Calculated properties

bare (-111) surface of monoclinic HfO<sub>2</sub>, C atom (bonded to H and 3 F) of intact adsorbed CHF3, coverage 0.76 per nm² by HSE06 ΔSCF on r2SCAN+rVV10 geometries (remark: not checked against measurements; less sure, as electrons probably drifted into a level that the hole pulls down) => ΔBE(C 1s) vs. C bonded to H and 3 F in CHF<sub>3</sub>(g) -1.07 eV
a-SiO<sub>2</sub> terminated by OH at an areal density of 4.1 nm⁻², band of the antisymmetric deformation of CH3 bonded to N (2 modes per cell) at the reacting site after the step O-H* + (O)2Hf(NEtMe)2* → (O)3Hf(NEtMe)* + HNEtMe (earlier: Hf(NEtMe)4 binds at O-H and loses NEtMe as HNEtMe, then the grafted group loses NEtMe as HNEtMe to another O-H), 1.5 nm² cell by GGA-PBEsol (remark: not checked against measurements; one small patch, and a learned potential made the glass; the product may have lower forms) => absolute IR intensity A per cell (E-field perpendicular to the surface) 2.8 km/mol